Within r2SCAN+rVV10, a 5-atom Rh cluster on β-Si3N4(10-10) with 4.5 NH2 and 4.5 NH per nm² (lowest flat-lying form) (remark: may include a change of the surface itself) is found to have a net Hirshfeld spin moment on the cluster of 0.8 μB and an adhesion energy against the free cluster frozen in this shape (positive if bound) of 3.93 eV.